a Se vacancy near the interface of amorphous HfO2 on monolayer WSe2 (1.6 Å deep in single-layer WSe₂ (interface 1), W-coordinated site, CN = 3) was studied in HISS (remark: one site in one model; shallow levels aren't counted), where its thermodynamically stable charge state for a Fermi energy at the VBM of single-layer WSe₂ equals 0.00 e and its stable charge state with the Fermi level at the conduction band minimum of monolayer WSe₂ equals -2 e.